Computed values

We ran LAK on r²SCAN+rVV10 geometries on 2H-WSe2 (space group P63/mmc) with Br replacing 1.56% of the Se atoms (5.0×10²⁰ cm⁻³) (bulk layered host at its undoped r2SCAN+rVV10 lattice constants, regularly spaced neutral dopants, without spin-orbit effects) (remark: not checked against measurements) and found that its energy of the conduction valley at 0.25 along K→H above the CBM, undoped host is 0.263 eV, its Δ(E_valley − E_CBM) on doping for the conduction valley at fraction 0.25 from K toward H is 0.063 eV, its energy separation of the K valence valley below the VBM in the pristine host is 0.223 eV and its change on doping in the depth of the valence valley at K below the valence band edge is -0.010 eV.
We ran r²SCAN on r²SCAN+rVV10 geometries on 2H-WSe2 (space group P63/mmc) with S replacing 2.08% of the Se atoms (6.7×10²⁰ cm⁻³) (bulk layered host at its undoped r2SCAN+rVV10 lattice constants, regularly spaced neutral dopants, without spin-orbit effects) (remark: not checked against measurements) and found that its energy of the conduction valley at 0.25 along K→H above the CBM, undoped host is 0.255 eV, its Δ(E_valley − E_CBM) on doping for the conduction valley at fraction 0.25 from K toward H is -0.018 eV, its energy separation of the K valence valley below the VBM in the pristine host is 0.225 eV and its change on doping in the depth of the valence valley at K below the valence band edge is 0.013 eV.
When 2H-WSe2 (P63/mmc) with F on 6.25% of the Se sites (2.0×10²¹ cm⁻³) (bulk layered crystal, periodic array of neutral dopants, at the undoped r2SCAN+rVV10 lattice, site symmetry m, no spin-orbit coupling) is calculated with TASK on r²SCAN+rVV10 geometries (remark: not checked against measurements; another form is close in energy, and other methods may prefer it), the energy of the conduction valley at 0.25 along K→H above the CBM, undoped host is 0.097 eV, the Δ(E_valley − E_CBM) on doping for the conduction valley at fraction 0.25 from K toward H is -0.065 eV, the energy separation of the K valence valley below the VBM in the pristine host is 0.222 eV and the change on doping in the depth of the valence valley at K below the valence band edge is 0.004 eV.
We ran LAK on r²SCAN+rVV10 geometries on 2H-MoSe2 (space group P63/mmc) with S replacing 2.08% of the Se atoms (6.7×10²⁰ cm⁻³) (bulk layered host at its undoped r2SCAN+rVV10 lattice constants, regularly spaced neutral dopants, without spin-orbit effects) (remark: not checked against measurements) and found that its energy of the conduction valley at 0.25 along K→H above the CBM, undoped host is 0.172 eV, its Δ(E_valley − E_CBM) on doping for the conduction valley at fraction 0.25 from K toward H is -0.016 eV, its energy separation of the K valence valley below the VBM in the pristine host is 0.315 eV and its change on doping in the depth of the valence valley at K below the valence band edge is 0.013 eV.
We ran HSE06 on r²SCAN+rVV10 geometries on 2H-WS2 (space group P63/mmc) with Os replacing 4.17% of the W atoms (7.7×10²⁰ cm⁻³) (bulk layered, fixed cell of the undoped crystal (r2SCAN+rVV10), periodic neutral dopants, C2v site, SOC excluded) (remark: not checked against measurements) and found that its energy of the conduction valley at 0.25 along K→H above the CBM, undoped host is 0.122 eV and its Δ(E_valley − E_CBM) on doping for the conduction valley at fraction 0.25 from K toward H is 0.040 eV.
When 2H-WS2 (space group P63/mmc) with Te replacing 2.08% of the S atoms (7.7×10²⁰ cm⁻³) (bulk layered host at its undoped r2SCAN+rVV10 lattice constants, regularly spaced neutral dopants, without spin-orbit effects) is calculated with TASK on r²SCAN+rVV10 geometries (remark: not checked against measurements), the energy of the conduction valley at 0.25 along K→H above the CBM, undoped host is 0.022 eV and the Δ(E_valley − E_CBM) on doping for the conduction valley at fraction 0.25 from K toward H is 0.061 eV.
We ran HSE06 on r²SCAN+rVV10 geometries on 2H-WS2 (P63/mmc) with Sb on 2.08% of the S sites (7.7×10²⁰ cm⁻³) (bulk layered crystal, periodic array of neutral dopants, at the undoped r2SCAN+rVV10 lattice, no spin-orbit coupling) (remark: not checked against measurements) and found that its energy of the conduction valley at 0.25 along K→H above the CBM, undoped host is 0.122 eV and its Δ(E_valley − E_CBM) on doping for the conduction valley at fraction 0.25 from K toward H is 0.047 eV.